Simulation summary

V-Ru-Rh compound V2RuRh (C2/m) | DFT-r2SCAN | Bader partial charge averaged over V sites: 1.08 e | Bader partial charge averaged over Ru sites: -1.01 e | Bader partial charge averaged over Rh sites: -1.15 e
Sc-Cr-Ga compound ScCr2Ga4 (I4/mmm) | DFT-r2SCAN | bulk modulus: 90 GPa
silver tin selenide Ag5SnSe5 (C2/m) | DFT-r2SCAN | R(450 nm): 32 % | R(550 nm): 31 % | R(633 nm): 29 % | R(650 nm): 28 %
LaCdSbO (P4/nmm) | DFT-r2SCAN | shortest La–O bond length: 2.44 Å | shortest Cd–Sb bond length: 2.91 Å
Na2GaCrF8 (Cmmm) | r²SCAN+U | site-projected magnetic moment of Cr: 2.37 Bohr magnetons
Mn-Ni-Ir compound MnNiIr2 (I-4m2) | DFT-r2SCAN | largest magnetic moment from the spin density integrated over an atomic sphere: 3.48 Bohr magnetons
strontium calcium iridium oxide SrCa3IrO6 (C2) | DFT-r2SCAN | stiffness coefficient c46: 11.5 GPa
lithium neodymium terbium selenide Li3NdTb2Se6 (C2/m) | DFT-r2SCAN | shortest Li–Se bond length: 2.80 Å | shortest Tb–Se bond length: 2.87 Å | shortest Nd–Se bond length: 2.94 Å
Ta-Ru-Al compound Ta4Ru5Al (P4/mmm) | DFT-r2SCAN | real permittivity ε′ at 633 nm: 13 | imaginary part of the dielectric function at 633 nm: 20
C8H2O3Cl2 (C2/c) | DFT-HSE06 | computed band gap: 3.51 eV
calcium iridium zinc germanide Ca2Ir4ZnGe3 (P-4m2) | DFT-r2SCAN | stiffness coefficient c11: 211 GPa | stiffness coefficient c12: 97.6 GPa | stiffness coefficient c13: 126 GPa | stiffness coefficient c33: 210 GPa | stiffness coefficient c44: 42.5 GPa | stiffness coefficient c66: 61.6 GPa
La-Pt-Cu-Ga compound LaPtCu2Ga2 (Cmmm) | DFT-r2SCAN | real permittivity ε′ at 633 nm: -5.6 | imaginary part of the dielectric function at 633 nm: 15
yttrium nickel phosphide Y2Ni7P4 (Pmn2_1) | DFT-r2SCAN | shortest Ni–P bond length: 2.13 Å | shortest Y–P bond length: 2.81 Å
La-Mg-Ir compound La4Mg3Ir2 (P2/m) | DFT-r2SCAN | CIELAB lightness L*: 79 | a*: -3 | yellowness (b*): 7 | CIELAB chroma C*: 7
rubidium potassium plutonium oxide Rb4KPu3O12 (I4/m) | r²SCAN+U | Bader partial charge averaged over Rb sites: 0.87 e | Bader partial charge averaged over K sites: 0.86 e | Bader partial charge averaged over Pu sites: 2.71 e | Bader partial charge averaged over O sites: -1.04 e
NbRh5Zn4 (P4/mmm) | DFT-r2SCAN | cell volume per atom: 13.9 Å³/atom
Zn-Ga-Sn compound Zn2Ga10Sn (Fmmm) | DFT-r2SCAN | ε2^inter(0.5 eV): 282 | ε2^inter(0.75 eV): 183 | ε2^inter(1 eV): 114 | ε2^inter(1.25 eV): 72 | ε2^inter(1.5 eV): 46 | ε2^inter(2 eV): 21
barium strontium cadmium fluoride BaSrCd2F8 (I-4) | r²SCAN shifted to the HSE06 gap | threshold energy for direct absorption of 1 per micrometer: 6.82 eV | computed absorption edge offset above Eg: 0.26 eV | threshold energy for direct absorption of 10 per micrometer: 7.31 eV | direct-transition absorption coefficient α(589 nm): 0.00 per μm | ideal solar cell efficiency for a 0.5 μm thick absorber with direct absorption only: 0.0 %
Ca6GaAl2 (Immm) | DFT-r2SCAN | bulk modulus: 28 GPa
C7H11MnN2O4P (P2_1) | r²SCAN+rVV10 | electron mass parallel to the a-axis: 7.9 mₑ | electron effective mass me* along the b direction: 13 mₑ
potassium scandium indium oxide K3ScIn2O6 (C2/m) | DFT-r2SCAN | me* (DOS): 0.40 mₑ | effective density of states for electrons at T = 300 K: 6.2e+18 cm^-3 | CB1–CB2 separation: 2.01 eV | hole effective mass mh*: 3.0 mₑ | m*_DOS,h: 5.2 mₑ | valence-band effective DOS at 300 K: 3e+20 cm^-3
Sc4PdCu2Zn (R-3m) | DFT-r2SCAN | σ_abs/V for a small spherical nanoparticle in water at λ = 400–700 nm: 26 μm²/μm³ | σ_abs/V for a small spherical nanoparticle in water at λ = 700–1350 nm: 8.8 μm²/μm³
SrAuSn2 (P21/m) | DFT-r2SCAN | per-atom electron population of the occupied Au(5d) states: 9.7 | occupied Au 5d band center relative to the Fermi level: -5.11 eV | per-atom electron population of the occupied Sn(5s) states: 1.6 | occupied Sn 5s band center relative to the Fermi level: -7.48 eV | per-atom electron population of the occupied Sn(5p) states: 3.1 | occupied Sn 5p band center relative to the Fermi level: -2.86 eV
La6Ge2PTe3 (C2/m) | r²SCAN+rVV10 | shortest La–Ge bond length: 3.03 Å | shortest La–P bond length: 3.04 Å | shortest La–Te bond length: 3.28 Å
zinc gold telluride Zn2AuTe3 (Cc) | r²SCAN+rVV10 | shortest Zn–Te bond length: 2.62 Å | shortest Au–Te bond length: 2.66 Å
lithium nickel protactinium sulfide LiNiPaS3 (P2_1/m) | DFT-r2SCAN | shortest Ni–S bond length: 2.23 Å | shortest Li–S bond length: 2.51 Å | shortest Pa–S bond length: 2.71 Å
Li2TiOS2 (P2_1/c) | DFT-r2SCAN | magnitude of the O quadrupole coupling constant: 0.429 MHz | position of the highest-frequency peak in the oxygen NQR spectrum: 0.115 MHz
CaAl2SiO6 (C2/c) | DFT-r2SCAN | E_hull: 74 meV per atom | E_coh per atom: 6.33 eV atom⁻¹ | crystal density: 2.68 g cm⁻³ [lab value: density 3.44 g/cm³ (Ca-Tschermak's pyroxene)]
C9H13Cl2CuN3 (P-1) | r²SCAN+rVV10 | principal EFG component Vzz at the Cu site: -10.5 ×10²¹ V/m² | Cu-site field-gradient asymmetry parameter: 0.16 | magnitude of the Cu quadrupole coupling constant: 55.7 MHz | position of the highest-frequency peak in the copper NQR spectrum: 28.0 MHz
ZrFe10Si2 (Immm) | DFT-r2SCAN | product of resistivity and electron mean free path along the least favourable axis: 17.0 ×10⁻¹⁶ Ω m² | spin polarization P of the electric current: 49 %
K2PtCl6-type (NH4)2ReBr6 | r²SCAN+rVV10 | T_MFA: 41 K | Curie–Weiss temperature: -123 K | width of the magnon spectrum: 14 meV | speed of the fastest magnons: 11 km s⁻¹
Hf-Ga compound Hf5Ga (Cmmm) | DFT-r2SCAN | E_form: -0.14 eV atom⁻¹